{"compound": "tetragonal Co₂EuAs₂", "space_group": "I4/mmm", "system": "(103) surface plane, terminated by Co over As", "method": "r2SCAN meta-GGA", "specific surface energy [J m⁻²]": 0.83}
{"compound": "Ba2Si3O8", "space_group": "P21/c", "system": "K on Ba's site, site 4e at 0.08 0.23 0.11, in the growth that favours it most", "method": "r2SCAN with HSE06 band edges", "remark": "further charges may be stable", "energy of formation for net charge 0 with the electron chemical potential at the VBM [eV]": 1.23, "energy of formation for net charge -1 with the electron chemical potential at the VBM [eV]": 3.04}
{"compound": "monoclinic V₄Sc₂O₉", "space_group": "P2/c", "system": "(010) surface plane, terminated by 3 O over 4 O", "method": "r2SCAN+U", "specific surface energy [J m⁻²]": 1.54}
{"compound": "tetragonal BeAg₂SiS₄", "space_group": "I4̄", "system": "substitutional P on the Si site (P_Si)", "method": "HSE06 hybrid DFT", "remark": "further charges may be stable", "transition level (+1/-1) above Ev [eV]": 2.21, "transition level (+1/-1) below Ec [eV]": 1.17, "transition level (-1/-3) above Ev [eV]": 3.22, "transition level (-1/-3) below Ec [eV]": 0.16}
{"compound": "orthorhombic Pd₃Rb₂Se₄", "space_group": "Fddd", "system": "substitutional F on the Se site (F_Se), in the growth that favours it most", "method": "r2SCAN+rVV10 with HSE06 band edges", "ΔHf (EF = E_VBM + Eg/2) [eV]": 2.12}
{"compound": "CuP10", "space_group": "P-1", "system": "O on P's site, site 2i at 0.25 0.91 0.55", "method": "r2SCAN+rVV10 with HSE06 band edges", "donor level (+1/0) above Ev [eV]": 1.03, "donor level (+1/0) below Ec [eV]": 0.64, "acceptor level (0/-1) above Ev [eV]": 1.18, "acceptor level (0/-1) below Ec [eV]": 0.50}
{"compound": "rhombohedral Zr₆CO", "space_group": "R32", "system": "(0001) surface plane, terminated by a half layer of O over 3 Zr", "method": "r2SCAN meta-GGA", "averaged surface energy E_surf [J m⁻²]": 1.82, "average isotropic surface stress (positive = tensile) [N/m]": 0.7}
{"compound": "monoclinic Pt₃Ge", "space_group": "C2/m", "system": "(110) surface plane, terminated by Pt₂Ge over Pt", "method": "r2SCAN meta-GGA", "vacuum work function [eV]": 5.38}
{"compound": "monoclinic K₃BAs₂", "space_group": "C2/c", "system": "substitutional Ge on the As site (Ge_As)", "method": "r2SCAN+rVV10 with HSE06 band edges", "remark": "further charges may be stable", "acceptor level (0/-1) above Ev [eV]": 1.43, "acceptor level (0/-1) below Ec [eV]": 0.68}
{"compound": "rhombohedral Cr₃NiAg₂Se₈", "space_group": "R3̄m", "system": "(101̄1) surface plane, terminated by a half layer of Se over Ag and, on the other side, terminated by a half layer of Se over Se", "method": "r2SCAN meta-GGA", "averaged surface energy E_surf [J m⁻²]": 0.73, "average isotropic surface stress (positive = tensile) [N/m]": 0.6}
{"compound": "triclinic CuSeO₄·5H₂O", "space_group": "P1̄", "system": "(001) surface plane, terminated by a half layer of Cu over O, from the bulk band edges", "method": "r2SCAN+rVV10", "ionisation energy [eV]": 6.51}
{"compound": "Ba4In2Te2Se5", "space_group": "P4/mbm", "system": "In on Ba's site, site 4g at 0.15 0.66 0, in the growth that favours it most", "method": "r2SCAN+rVV10 with HSE06 band edges", "energy of formation for net charge +1 with the electron chemical potential at the VBM [eV]": -0.15, "energy of formation for net charge 0 with the electron chemical potential at the VBM [eV]": 0.81, "energy of formation for net charge -1 with the electron chemical potential at the VBM [eV]": 1.81}